DFT results

1. Gd2Zn(SO4)2(TeO3)2 (P-1), neutral point defect V_Zn, Zn-rich chemical potentials: r2SCAN energy of formation with atoms fixed at their unrelaxed positions 7.30 eV, change in total magnetization -2 μ_B
2. InNbO4 (P2/c), vanadium dopant on a Nb site: r2SCAN with HSE06 band edges (4+/3+) thermodynamic transition level above the valence band edge 0.50 eV, (4+/3+) thermodynamic transition level below the conduction band edge 4.30 eV, (3+/2+) thermodynamic transition level above the valence band edge 0.54 eV, (3+/2+) thermodynamic transition level below the conduction band edge 4.27 eV, (2+/0) thermodynamic transition level above the valence band edge 0.92 eV, (2+/0) thermodynamic transition level below the conduction band edge 3.89 eV
3. La3BeAlS7 (P63), point defect Mg_Al: r2SCAN with HSE06 band edges (0/−) thermodynamic transition level above the valence band edge 0.04 eV, (0/−) thermodynamic transition level below the conduction band edge 2.97 eV
4. ordered Hg0.5Cd0.5O (R-3m), point defect F_O: r2SCAN with HSE06 band edges (remark: further charges may be stable) photoluminescence linewidth at room temperature for recombination of a valence-band hole with the defect in charge state 0 0.49 eV
5. itsiite (Ba2CaSi4B2O14), (101) facet, SiO-terminated, with O beneath, from the bulk band edges: r2SCAN IP 6.20 eV
6. GaSb, Si migration by the interstitial mechanism, zinc-blende, charge 0: r2SCAN 3D migration barrier 0.40 eV
7. baddeleyite-type HfO2, nearest-neighbor C_O–H_i pair: r2SCAN metastable (4+/3+) thermodynamic transition level above the valence band edge 0.82 eV, metastable (3+/2+) thermodynamic transition level above the valence band edge 1.70 eV, metastable (2+/+) thermodynamic transition level above the valence band edge 1.75 eV, metastable (+/0) thermodynamic transition level above the valence band edge 2.17 eV, metastable (0/−) thermodynamic transition level above the valence band edge 1.98 eV
8. Al2AsP (P-4m2), samarium substituting for aluminum: r2SCAN with HSE06 band edges number of unpaired electrons outside 4f shells in charge state +1 1, number of unpaired electrons outside 4f shells in charge state 0 0.00
9. cubic diamond (C), nearest-neighbor Si_C–Sn_C pair: HSE06 total magnetic moment in charge state +2 0 μ_B, total magnetic moment in charge state +1 1 μ_B, total magnetic moment in charge state 0 0 μ_B
10. ordered ZnTe0.5Se0.5 (P3m1), point defect Se_Zn, 1b site (1/3, 2/3, 0.47), under the growth conditions most favorable for the defect: r2SCAN+rVV10 with HSE06 band edges (remark: further charges may be stable) energy of defect formation with the Fermi level at the gap centre 2.46 eV
11. (10-3)-oriented CuNi9O10 surface (P-1), CuNi9O10-terminated, with CuNi9O10 beneath: r2SCAN+U E_surf 1.06 J/m2
12. ordered Hg0.5Zn0.5Te (P-4m2), point defect Hg_Zn, in the growth limit that most favours this defect: r2SCAN+rVV10 with HSE06 band edges energy of defect formation with the Fermi level at the gap centre 0.00 eV
13. PdSe2 (P21/c), Cl on Se's site: r2SCAN+rVV10 with HSE06 band edges (remark: further charges may be stable) photoluminescence linewidth at room temperature for recombination of a valence-band hole with the defect in charge state -1 0.20 eV
14. Bi2CuSbO6 (P21/c), point defect N_O, 4e position (0.36, 0.05, 0.23), grown under conditions most conducive to this defect: r2SCAN with HSE06 band edges (remark: further charges may be stable) defect formation energy of the 0 charge state for E_F at the valence band edge 3.03 eV, defect formation energy of the -1 charge state for E_F at the valence band edge 3.74 eV
15. Li2BaMg2Si2 (R-3m), (01-12) surface, ending in Ba over Li and, on the other side, ending in Li over Mg: r2SCAN surface energy γ̄ (mean of top and bottom surfaces) 0.87 J/m2, average isotropic surface stress (positive = tensile) 0.6 N/m
16. ordered GaSb0.125As0.875 (F-43m): r2SCAN with HSE06 band edges p-type Fermi-level pinning energy relative to the valence band maximum -0.77 eV, depth of the n-type pinning level below E_C -0.55 eV